{"compound": "β-Si₃N₄ (0001) surface without adsorbates", "system": "Br atom (bonded to Si of the surface) of reacted HBr (split into Br (on Si) and H (on N)), adsorption density 0.67 nm⁻²", "method": "r2SCAN+rVV10", "remark": "the surface is metastable, as it has a lower form; other products may be lower", "adsorbate–surface Br–Si bond length [Å]": 2.19, "perpendicular height above the outermost heavy atom of the adsorbate-free substrate [Å]": 1.8}
{"compound": "Ru(0001) (clean surface)", "system": "Br atom (in BrSi; bonded to Si) of reacted SiBr4 (split into BrSi (on Ru) and 3 × Br (on Ru)), adsorption density 0.99 nm⁻²", "method": "r2SCAN+rVV10", "remark": "other products may be lower", "Br–Si bond length [Å]": 2.22, "perpendicular height above the outermost heavy atom of the adsorbate-free substrate [Å]": 3.9}
{"compound": "bare Si(100), with buckled dimers (p(2×2))", "system": "Br atom (bonded to Si of the surface) of reacted SiBr4 (split into Br3Si (on Si) and Br (on Si)), coverage 0.85 per nm²", "method": "r2SCAN+rVV10", "remark": "other products may be lower", "adsorbate–surface Br–Si bond length [Å]": 2.24, "perpendicular height above the outermost heavy atom of the adsorbate-free substrate [Å]": 1.8}